First-principles data

Q: What does transition-state theory on r²SCAN+rVV10 give for Mo(CO)6 adsorbed on a full inhibitor layer of trimethoxy(phenyl)silane (bound by SiPh(OMe)3 → SiC8H11O2* + CH3O*; 1.1 per nm²) on bare (100) face of TiN (1.78 nm² surface unit cell, gas-phase pressure of 10 Pa) (remark: not checked against measurements; with estimated vibrations)?
A: The log10 of the equilibrium fractional coverage by the intact molecule at 250 °C, ignoring reactions is -4.2.

Task: estimate the r²SCAN+rVV10 result for the reaction HfCl4 → HfCl3* + Cl* at a full inhibitor layer of 1,2-ethanedithiol (bound by ethanedithiol → C2H5S2* + ½ H2; 3.2 per nm²), less one molecule per cell, on bare (0001) face of ruthenium (1.57 nm² supercell) (remark: not checked against measurements; from a constrained structure, not a true saddle).
Answer: apparent activation energy relative to the separated reactants -2.77 eV, ΔE‡ (from the adsorbed state) 0.13 eV and increase in TS energy caused by the inhibitor, relative to the uninhibited surface, each at its best site 0.05 eV

Task: estimate the r²SCAN+rVV10 result for the reaction O-[C3H9Si]* + ZrCl4 → O-ZrCl3* + [C3H9Si]Cl at a full inhibitor layer of (dimethylamino)trimethylsilane (bound by SiMe3(NMe2) + H* → SiC3H9* + C2H7N; 2.5 per nm²), less one molecule per cell, on amorphous HfO$_2$ with 6.7 OH per 100 Å² of surface (1.19 nm² supercell) (remark: not checked against measurements; one patch of a glass that a learned potential made).
Answer: apparent activation energy relative to the separated reactants 0.03 eV, ΔE‡ (from the adsorbed state) 2.27 eV, final-state energy with products adsorbed, relative to reactants at infinite separation -1.02 eV and overall energy change of reaction from isolated reactants to isolated products -0.53 eV

Q: What does optB88-vdW//r²SCAN+rVV10 give for the reaction OMe* + MoCl5 → Cl* + MoCl4(OMe) on alpha-cristobalite SiO$_2$(101) with 4.9 surface OCH$_3$ sites/nm² (1.63 nm² supercell) (remark: not checked against measurements)?
A: The final-state energy with products adsorbed, relative to reactants at infinite separation is -0.77 eV, the overall energy change of reaction from isolated reactants to isolated products is 0.06 eV and the energy required to desorb the gaseous product is 0.82 eV.

Q: What does r²SCAN+rVV10 give for the reaction C6H6N* + H2O → aniline + OH* at a full inhibitor layer of aniline (bound by aniline → C6H6N* + ½ H2; 2.7 per nm²) on bare (110) face of tungsten (1.48 nm² supercell)?
A: The H–N separation at the saddle point for the bond that forms is 1.36 Å, the d$_{TS}$(O–H) of the bond cleaved in the reaction is 1.17 Å, the N-W interatomic distance at the TS geometry (shorter of two bonds broken in the reaction) is 2.24 Å, the nitrogen–tungsten distance in the transition state for the longer of the two such bonds broken in the reaction is 3.27 Å, the smallest of the 9 scissile carbon–tungsten bond distances at the transition state is 2.20 Å and the longest of the 9 scissile C–W bond lengths in the TS geometry is 2.79 Å.

Q: What does optB88-vdW//r²SCAN+rVV10 give for the reaction [C2H3O2]* + HfCpCl3 → Cl* + [C2H3O2]Hf(C5H5)Cl2* (HfCpCl3 = trichloro(cyclopentadienyl)hafnium) at a full inhibitor layer of acetic acid (bound by AcOH → C2H3O2* + ½ H2; 6.7 per nm²) on bare Cu(111) (1.48 nm² cell) (remark: not checked against measurements)?
A: The apparent activation energy relative to the separated reactants is 0.47 eV, the ΔE‡ (from the adsorbed state) is 1.02 eV and the final-state energy with products adsorbed, relative to reactants at infinite separation is -0.88 eV.